crystal; symmetry; system; functional; result
Cu3Au-type PtNi3; -; Mg substituting for Pt, substitution level 1/8; OFR2; "density of states within about 0.4 eV of the Fermi level 1.325 states/eV per atom; net spin moment of the cell 18.23 μB; largest spin moment on one atom 0.688 μB"
trigonal BaCaZn2Sn2; P-3m1, trigonal; neutral missing Ba atom, 24-atom cell, μi = μi(pure element); r²SCAN+SOC; formation energy 3.42 eV
trigonal CaInGaF6; P312, trigonal; -; SevenNet-0 (machine-learned potential); "elastic constant C44 11.04 GPa; Poisson's ratio (Hill average) 0.340"
orthorhombic MgPb2S3; Immm, orthorhombic; (010) surface plane, 11.5 Å thin film; MS1; electron affinity 3.02 eV